Computed values

crystal; space group; method; remark; formation energy [eV/atom]
Sr₂BeAs₂; #36; r2SCAN; -; -1.08
diphosphorus pentaselenide (P₂Se₅); #43; optB88-vdW; doubtful: it includes the strain energy of another functional's geometry; 0.06
MgRhZn; #6; AM05; doubtful: it includes the strain energy of another functional's geometry; -0.35
BaMgTl3; I-4m2; HSE06; -; -0.30
Na₂Pt₃Te₄; #69; SCAN; doubtful: it includes the strain energy of another functional's geometry; -0.57
CdZn₃Te₄; #115; r²SCAN+D4; -; -0.54
Sc₆TaNbO₂; #225; SevenNet-0 (machine-learned potential); -; -1.17
La₂Ni₂SiAs; #187; SevenNet-l3i5 (machine-learned potential); -; -0.91
CaNi₂PtAl₂; #65; MACE-MPA-0 (machine-learned potential); -; -0.70
Hg₄MgZnSe₄Te₂; #21; HSE06; -; -0.55
AuSbSn; #129; PET-OMAD-S (machine-learned potential); doubtful: it relaxed to a cell whose proportions differ from the given one's by over 8%; 0.03
NaSrP; #189; PBEsol; -; -0.81
AuCuSb; #216; MS-B86bl; -; -0.02
MgLu₂SiO₆; #148; HSE06; doubtful: it includes the strain energy of another functional's geometry; -3.21
Ag₅Y; #123; PBEsol; -; -0.11
Ca3HgF8; Pm-3m; PBEsol; -; -3.33
PtRh₃; #65; PET-MAD-S 1.6 (machine-learned potential); -; -0.05
SmSb₂O₄Br; #123; PBEsol; -; -1.92
PtSnSb; #31; MS-PBEl; doubtful: it includes the strain energy of another functional's geometry; -0.52
FeRu₃Al₈; #71; LDA; -; -0.59
Rb₂KAt₃; #164; PET-MAD-S 1.6 (machine-learned potential); -; -1.56
La2B2O4SeS; Cm; LDA; doubtful: it includes the strain energy of another functional's geometry; -2.74
WNbCSi; #25; MS0; -; 0.10
Zr₃Pd₂PtZn₃In₃; #44; PET-OMAD-S (machine-learned potential); -; -0.52